| crystal | space group | method | result |
|---|---|---|---|
| Br4Cl3SeY3 | P3m1 | DFT-HSE06 | theoretical band gap Eg 4.22 eV |
| Ag6NbTaTe8 | P-4m2 | r2SCAN+rVV10 shifted to the HSE06 gap | ordinary refractive index at 589 nm 3.36; refractive index along the c axis at 589 nm 3.37 |
| Mg2O6RuZn | R3 | DFT-r2SCAN | saturation magnetization 0.22 T; spin polarization at the Fermi level 100 % |
| Mn3(PO4)2 | P21/c | r2SCAN+U | magnetic moment 0.38 μB/atom |
| O5SiSrTi | C2/c | DFT-r2SCAN | n(Ti 3d) per atom summed over filled states 1.9; Ti 3d-band center vs. VBM (occupied states) -2.99 eV; n(Si 3p) per atom summed over filled states 0.9; Si 3p-band center vs. VBM (occupied states) -3.93 eV; n(O 2p) per atom summed over filled states 5.1; O 2p-band center vs. VBM (occupied states) -2.20 eV |
| CoLaY | P2_1/m | DFT-r2SCAN | hyperbolic bandwidth 0.00 eV; average interband contribution to Im(ε) in the 800–2500 nm range 33 |
| Gd3Hg2Mg3Zn | P-62m | DFT-r2SCAN | Gd spin moment magnitude (with SOC) 7.19 Bohr magnetons |
| F6K2Ti | Fm-3m | DFT-HSE06 | theoretical band gap Eg 7.29 eV |